YCuSnS3 in Ama2 by r2SCAN meta-GGA => theoretical bandgap energy 1.5 eV